Computed values

DFT (r2SCAN) predicts that a Zn atom (neighbours O at 1.90, 1.91, 1.92 and 2.43 Å; nearest metal Ga at 2.96 Å; 4.39 Å from the defect) at an O vacancy (charge +1; the missing O was bonded to 3 Ga; nearest metals Ga at 1.6 Å, Ga at 1.9 Å, Ga at 2.4 Å, Zn at 3.5 Å and Zn at 3.7 Å) in non-crystalline Ga-Zn oxide of metal composition Ga:Zn = 1:2 (remark: not checked against measurements; a learned potential made the glass; the isotropic part lacks core polarization; this form is never the stable one in HSE06) has an isotropic HFCC of ⁶⁷Zn of 7.7 MHz, a principal value of A(⁶⁷Zn) with the smallest magnitude of 6.9 MHz, a ⁶⁷Zn hyperfine tensor eigenvalue of second-largest magnitude of 7.4 MHz and a largest-magnitude ⁶⁷Zn A-tensor principal component of 8.9 MHz.
r2SCAN+rVV10 gives one Nb atom on free-standing pristine monolayer InSe (at the transition state for passing through) (remark: the highest hop lies on one face, not in the crossing) a normal distance to the central plane of the 2D layer of 3.50 Å, an atoms-in-molecules (AIM) charge on Nb of 1.21 e, a site-projected moment of Nb (Hirshfeld scheme) of 1.26 Bohr magnetons, a total magnetization of 1 Bohr magnetons, a minimum Nb–Se distance of 2.49 Å and a minimum Nb–In distance of 2.71 Å.
r2SCAN+rVV10+SOC gives Ni on Pt's site in free-standing monolayer 1T-PtSe2 (remark: such values missed their lab check) a charge-state transition level (0/-) referenced to the VBM of 1.22 eV, a charge-state transition level (0/-) under the CBM of 0.18 eV, an ε(0/-1) vs. vacuum of -4.53 eV, a charge-state transition level (-/2-) referenced to the VBM of 2.07 eV, a charge-state transition level (-/2-) under the CBM of -0.68 eV and an ε(-1/-2) vs. vacuum of -3.68 eV.
transition-state theory on rev-vdW-DF2//r2SCAN+rVV10 gives the reaction HfI4 → HfI3* + I* at a full inhibitor layer of 3-hexyne (bound by hexyne → C6H9* + ½ H2; 2.7 per nm²) on bare Cu(111) (1.48 nm² cell, gas at 10 Pa) (remark: not checked against measurements; the inhibitors move aside, over an unknown barrier; the product can fall back, so it assumes a further step that takes 1 s; with estimated vibrations) a log10 of the net rate per site in s⁻¹ at 150 °C, ignoring competing reactions of -4.0, a log10 of the net rate per site in s⁻¹ at 250 °C, ignoring competing reactions of -5.8 and a log10 of the net rate per site in s⁻¹ at 350 °C, ignoring competing reactions of -7.0.
r2SCAN+rVV10 gives Sc-substituted m-phase ZrO2 (P21/c) with a Sc cation fraction of 6.25% and a compensating O-vacancy fraction of 1.56% (in-plane lattice fixed to the polar phase's (111) plane at -1% biaxial strain, most stable orientation of this phase, one Zr30Sc2O63 special quasirandom structure) (remark: the monoclinic phase is strongly distorted) an effective coordination of Sc atoms of 5.9, an average bond distance of Sc to its bonded neighbors of 2.116 Å, an effective coordination of Zr atoms of 6.3, an average bond distance of Zr to its bonded neighbors of 2.128 Å, an effective coordination of O atoms of 3.2 and an average bond distance of O to its bonded neighbors of 2.130 Å.
rev-vdW-DF2 gives N atom transfer from adsorbed CCN to the Si-terminated (112) surface of tetragonal WSi2, leaving C2* (remark: this method missed its lab check; a much lower path may exist) an activation barrier relative to the adsorbed reactant of 1.67 eV.
PBEsol on r2SCAN+rVV10 geometries predicts that a T-phase (P42/nmc) Hf0.5Zr0.5O2 (101) film with 5 layers of metal ions and vacuum on both sides (cations ordered in alternating Hf and Zr planes, 1 H2O added to each face of the 45 Å² surface cell, Miller indices for a 3.6 × 3.6 × 5.2 Å cell) (remark: not checked against measurements) has a ΔE vs. bulk m-phase (P21/c) and free H2O at 0 K of 282.1 meV per cation and a parent bulk phase energy with the monoclinic (P21/c) bulk set to zero of 106.6 meV per cation.
rev-vdW-DF2 with spin-orbit coupling gives a 5-layer stack of MoS2 in AbA CaC BcB CbC BcB stacking (stacking sequence read from the bottom up, capital letters denote anions) (remark: not checked against measurements) an Ev(Γ) vs. top-surface vacuum level of -5.493 eV, a fraction of the VBM probability density in layer 1 from the bottom of 18 %, a fraction of the VBM probability density in layer 2 from the bottom of 46 %, a fraction of the VBM probability density in layer 3 from the bottom of 27 %, a fraction of the VBM probability density in layer 4 from the bottom of 8 % and a fraction of the VBM probability density in layer 5 from the bottom of 1 %.